Simulation summary

Crystal  Case  Functional  Remark  Result
amorphous In-Ga-Zn-O (In:Ga:Zn = 1:1:2)  In atom (with a share of the trapped electrons; neighbours O at 2.12, 2.35 and 2.44 Å; nearest metal Zn at 2.85 Å; 2.89 Å from the defect) at interstitial H (charge -1; as a hydroxyl; nearest metals Zn at 2.3 Å, Zn at 2.5 Å, Zn at 2.6 Å, In at 2.9 Å and Zn at 2.9 Å)  LAK on r2SCAN geometries  such values missed their lab check, which had only other elements; a learned potential made the glass; it may ionize in a larger cell; metals trap two of the electrons, and in HSE06 such forms are almost never as stable as charge +1; includes a lasting rearrangement of the glass  quadrupole coupling C_Q of ¹¹⁵In -378 MHz; field-gradient asymmetry η 0.19
a-InGaO (In:Ga = 2:1)  In atom (bonded to 5 O; to 6 O without the defect; 3.60 Å from the defect) at an O vacancy (charge +2; the missing O was bonded to 1 In and 2 Ga; nearest metals Ga at 2.1 Å, In at 2.4 Å, Ga at 2.6 Å, In at 3.3 Å and In at 3.3 Å)  r2SCAN  such values missed their lab check, which had only other elements; a learned potential made the glass  quadrupole coupling C_Q of ¹¹⁵In -357 MHz; field-gradient asymmetry η 0.57
amorphous In-Ga-Zn-O (In:Ga:Zn = 2:2:1)  In atom (bonded to 5 O at 2.04 to 2.33 Å), pristine, quenched model 6  LAK on r2SCAN geometries  such values missed their lab check, which had only other elements; a learned potential made the glass  quadrupole coupling C_Q of ¹¹⁵In -229 MHz
amorphous In-Ga-Zn oxide (In:Ga:Zn = 3:1:2)  In atom (with a share of the trapped electrons; neighbours O at 2.23, 2.34, 2.36 and 2.60 Å; nearest metal In at 3.09 Å; 1.5 Å from the defect) at an O vacancy holding one H (charge -1; as H on metal; the missing O was bonded to 3 In; nearest metals In at 1.5 Å, In at 2.2 Å, Ga at 2.5 Å, In at 2.7 Å and In at 3.5 Å)  r2SCAN  such values missed their lab check, which had only other elements; a learned potential made the glass; it may ionize in a larger cell; metals trap two of the electrons, and in HSE06 such forms are almost never as stable as charge +1; includes a lasting rearrangement of the glass  quadrupole coupling C_Q of ¹¹⁵In -292 MHz; field-gradient asymmetry η 0.61
a-In₂O₃  In atom (neighbours O at 2.12, 2.16, 2.17, 2.20 and 2.33 Å; H at 1.90 Å; nearest metal In at 3.21 Å; 1.9 Å from the defect) at an O vacancy holding two H (charge 0; as two H on metals; the missing O was bonded to 4 In; nearest metals In at 2.0 Å, In at 2.2 Å, In at 2.3 Å, In at 2.6 Å and In at 3.7 Å)  r2SCAN  such values missed their lab check, which had only other elements; a learned potential made the glass  quadrupole coupling C_Q of ¹¹⁵In 141 MHz; field-gradient asymmetry η 0.02
amorphous InGaZnO₄ with a low mass density of 4.75 g cm⁻³  In atom (bonded to 5 O at 2.04 to 2.23 Å), pristine, quenched model 6  r2SCAN  such values missed their lab check, which had only other elements; a learned potential made the glass  quadrupole coupling C_Q of ¹¹⁵In -143 MHz; field-gradient asymmetry η 0.44
amorphous In-Ga-Zn oxide (In:Ga:Zn = 2:1:1)  In atom (bonded to 6 O at 2.11 to 2.30 Å), defect-free, quenched sample 4  r2SCAN with semicore states  such values missed their lab check, which had only other elements; a learned potential made the glass  quadrupole coupling C_Q of ¹¹⁵In 192 MHz
amorphous In-Ga-Zn oxide (In:Ga:Zn = 4:2:3)  In atom (bonded to 5 O; 3.88 Å from the defect) at an O vacancy holding one H (charge -1; as H on metal; the missing O was bonded to 1 In, 1 Ga and 1 Zn; nearest metals Ga at 1.4 Å, In at 1.8 Å, Zn at 2.2 Å, In at 3.2 Å and Zn at 3.3 Å)  r2SCAN  such values missed their lab check, which had only other elements; a learned potential made the glass; it may ionize in a larger cell; metals trap two of the electrons, and in HSE06 such forms are almost never as stable as charge +1; the sign means little, as η is near 1  quadrupole coupling C_Q of ¹¹⁵In 213 MHz; field-gradient asymmetry η 0.97
a-InGaO (In:Ga = 3:1)  In atom (bonded to 6 O; to 5 O without the defect; 3.38 Å from the defect) at an O vacancy holding one H (charge +1; as H on metal; the missing O was bonded to 3 In and 1 Ga; nearest metals Ga at 1.7 Å, In at 2.2 Å, In at 2.5 Å, Ga at 3.3 Å and In at 3.4 Å)  r2SCAN  such values missed their lab check, which had only other elements; a learned potential made the glass  quadrupole coupling C_Q of ¹¹⁵In -243 MHz; field-gradient asymmetry η 0.81
amorphous In-Ga oxide (In:Ga = 1:1)  In atom (neighbours O at 2.08, 2.15, 2.19, 2.21, 2.24 and 2.39 Å; nearest metal In at 3.18 Å; 3.15 Å from the defect) at interstitial H (charge +1; as a hydroxyl; nearest metals Ga at 2.3 Å, Ga at 2.3 Å, Ga at 2.5 Å, Ga at 2.9 Å and In at 3.2 Å)  LAK on r2SCAN geometries  such values missed their lab check, which had only other elements; a learned potential made the glass  quadrupole coupling C_Q of ¹¹⁵In 267 MHz; field-gradient asymmetry η 0.49
amorphous In-Ga-Zn oxide (In:Ga:Zn = 4:1:1)  In atom (bonded to 6 O at 2.15 to 2.26 Å), defect-free, quenched sample 2  r2SCAN with semicore states  such values missed their lab check, which had only other elements; a learned potential made the glass  quadrupole coupling C_Q of ¹¹⁵In 218 MHz
amorphous In-Ga-Zn-O (In:Ga:Zn = 2:1:3)  In atom (bonded to 6 O at 2.06 to 2.34 Å), pristine, quenched model 1  HSE06 on r2SCAN geometries  such values missed their lab check, which had only other elements; a learned potential made the glass  quadrupole coupling C_Q of ¹¹⁵In -164 MHz
amorphous In-Ga-Zn-O (In:Ga:Zn = 5:1:6)  In atom (bonded to 5 O at 2.07 to 2.20 Å), pristine, quenched model 1  r2SCAN with semicore states  such values missed their lab check, which had only other elements; a learned potential made the glass  quadrupole coupling C_Q of ¹¹⁵In 204 MHz
amorphous In-Ga-Zn-O (In:Ga:Zn = 3:1:1)  In atom (bonded to 5 O; to 6 O without the defect; 3.14 Å from the defect) at an O vacancy (charge +2; the missing O was bonded to 2 In and 2 Zn; nearest metals Zn at 2.2 Å, Zn at 2.7 Å, In at 2.9 Å, Ga at 3.1 Å and Ga at 3.1 Å)  LAK on r2SCAN geometries  such values missed their lab check, which had only other elements; a learned potential made the glass  quadrupole coupling C_Q of ¹¹⁵In 234 MHz
amorphous In-Ga-Zn-O (In:Ga:Zn = 10:1:1)  In atom (neighbours O at 2.05, 2.05, 2.11, 2.28 and 2.31 Å; nearest metal Zn at 3.06 Å; 2.58 Å from the defect) at an O vacancy (charge +2; the missing O was bonded to 2 In and 1 Zn; nearest metals In at 2.1 Å, Zn at 2.2 Å, In at 2.6 Å, In at 3.3 Å and In at 3.4 Å)  LAK on r2SCAN geometries  such values missed their lab check, which had only other elements; a learned potential made the glass  quadrupole coupling C_Q of ¹¹⁵In 417 MHz; field-gradient asymmetry η 0.80
amorphous In-Ga-Zn oxide (In:Ga:Zn = 1:3:6)  In atom (with a share of the trapped electrons; neighbours O at 2.05, 2.15, 2.21 and 2.24 Å; nearest metal Ga at 2.60 Å; 4.67 Å from the defect) at an O vacancy holding one H (charge -1; as H on metal; the missing O was bonded to 2 In, 1 Ga and 1 Zn; nearest metals In at 2.0 Å, Zn at 2.0 Å, Ga at 2.5 Å, In at 2.6 Å and Zn at 3.1 Å)  r2SCAN  such values missed their lab check, which had only other elements; a learned potential made the glass; the structure isn't a minimum in HSE06; metals trap two of the electrons, and in HSE06 such forms are almost never as stable as charge +1; includes a lasting rearrangement of the glass; the sign means little, as η is near 1  quadrupole coupling C_Q of ¹¹⁵In -159 MHz; field-gradient asymmetry η 0.88
amorphous In-Ga-Zn oxide (In:Ga:Zn = 1:2:1)  In atom (bonded to 5 O; 3.73 Å from the defect) at an O vacancy (charge 0; the missing O was bonded to 1 Ga and 3 Zn; nearest metals Zn at 1.5 Å, Zn at 1.6 Å, Zn at 1.6 Å, Ga at 2.7 Å and In at 3.5 Å)  HSE06 on r2SCAN geometries  such values missed their lab check, which had only other elements; a learned potential made the glass  quadrupole coupling C_Q of ¹¹⁵In -124 MHz
a-InZnO (In:Zn = 1:1)  In atom (bonded to 5 O; to 6 O without the defect; 3.31 Å from the defect) at interstitial H (charge +1; as a hydroxyl; nearest metals In at 2.6 Å, Zn at 2.6 Å, In at 2.7 Å, In at 2.9 Å and In at 3.0 Å)  LAK on r2SCAN geometries  such values missed their lab check, which had only other elements; a learned potential made the glass; includes a lasting rearrangement of the glass  quadrupole coupling C_Q of ¹¹⁵In -149 MHz
amorphous In-Zn oxide (In:Zn = 5:1)  In atom (bonded to 5 O; to 6 O without the defect; 2.45 Å from the defect) at an O vacancy (charge +2; the missing O was bonded to 4 In and 1 Zn; nearest metals Zn at 2.2 Å, In at 2.5 Å, In at 2.6 Å, In at 2.7 Å and In at 2.8 Å)  HSE06 on r2SCAN geometries  such values missed their lab check, which had only other elements; a learned potential made the glass  quadrupole coupling C_Q of ¹¹⁵In 82 MHz
amorphous In-Ga-Zn-O (In:Ga:Zn = 5:1:3)  In atom (bonded to 5 O; 3.89 Å from the defect) at an O vacancy holding two H (charge 0; as two H on metals; the missing O was bonded to 3 In and 1 Zn; nearest metals In at 2.0 Å, In at 2.5 Å, Zn at 2.5 Å, In at 2.7 Å and In at 2.8 Å)  LAK on r2SCAN geometries  such values missed their lab check, which had only other elements; a learned potential made the glass; includes a lasting rearrangement of the glass  quadrupole coupling C_Q of ¹¹⁵In 234 MHz
amorphous In-Zn oxide (In:Zn = 1:2)  In atom (bonded to 4 O at 2.03 to 2.15 Å), defect-free, quenched sample 2  r2SCAN  such values missed their lab check, which had only other elements; a learned potential made the glass  quadrupole coupling C_Q of ¹¹⁵In 216 MHz; field-gradient asymmetry η 0.77